PET-MAD-S 1.6 (machine-learned potential) run on rocksalt vanadium carbide, +0.8% biaxial strain in the (001) plane (remark: without LO-TO splitting) finished: highest zone-center phonon frequency = 510 cm-1
PBEsol run on Ga₂AlAs₃ (P3m1), +1.5% biaxial strain in the (0001) plane (remark: without LO-TO splitting) finished: highest zone-center phonon frequency = 359 cm-1
PBE run on MgHgF₄ (Cmmm) (remark: without LO-TO splitting) finished: highest zone-center phonon frequency = 456 cm-1
PBE run on VTaO₄ (R3̄m) (remark: without LO-TO splitting) finished: highest zone-center phonon frequency = 661 cm-1